Calculated properties

r²SCAN+rVV10 gives Cs2Si2Te5 [C2/c] a formation energy per atom of -0.62 eV per atom.
GGA-PBEsol predicts that Al₅GeNa [#129] has a formation energy per atom of -0.05 eV per atom.